Computed values

Ag2B2SSe3 (space group C2), C2 order with 33% unlike pairs | HSE06 hybrid DFT | volume 18.2 Å³/atom
Pt8AgAu (space group P2/m) | SCAN (remark: doubtful: it includes the strain energy of another functional's geometry) | formation energy 0.01 eV/atom